formula & system & theory & remark & barrier height for polarization switching [meV per formula unit] \\
\hline
Al–Gd co-doped polar o-phase Hf$_{0.5}$Zr$_{0.5}$O$_2$ (Pca2_1) with Al on 6.25% and Gd on 6.25% of cation sites, compensated by vacancies on 3.12% of O sites & unstressed, one Hf$_{14}$Zr$_{14}$Al$_2$Gd$_2$O$_{62}$ SQS, +P to −P along the lowest unconstrained path located, 32 f.u. switched & r²SCAN & not checked against measurements & 50.8 \\